formula  system  theory  remark  result
V_N–O pair near the HfO2/GaN(0001) heterointerface  d = 1.5 Å into GaN, interface 1: Ga-polar GaN(0001)/HfO2  r2SCAN  one site in one model; one charge is only metastable; the same calculation in HSE06 missed its lab check  +1/0 CTL relative to the GaN VBM 2.69 eV
Ga substituting for Al near the interface of Al2O3 on GaN(0001)  Al2O3/GaN interface #2 (N-polar, (000-1)), 4.9 Å on the amorphous Al2O3 side, bonded to 5 O  HSE06  one site in one model; one charge is only metastable; includes a wider rearrangement of the stack; not converged with the cell's size; this method missed its lab check  0/-2 CTL relative to the GaN VBM 4.30 eV; (0/-2) charge transition level below the CBM of GaN -1.09 eV; ε(0/-2) − E_VBM, a-Al2O3 5.23 eV; Ec − E(0/-2), amorphous Al2O3 0.20 eV; -1/-2 CTL relative to the GaN VBM 3.36 eV; (-1/-2) charge transition level below the CBM of GaN -0.15 eV